DFT results

Task: estimate the r2SCAN+rVV10 result for a surface Ta atom (bonded to 5 O, and to N of the adsorbate; 3.7 Å below the adsorbate-free surface's top heavy atom) beside intact adsorbed pyridine on amorphous Ta2O5 bearing 4.7 OH groups per square nanometer (areal coverage of 0.79 per square nanometer) (remark: one small patch, and a learned potential made the glass; the surface is metastable, as it has a lower form).
Answer: minimum Ta–O bond length 1.90 Å, maximum Ta–O bond length 1.98 Å and r(Ta_surf–N_ads) 2.33 Å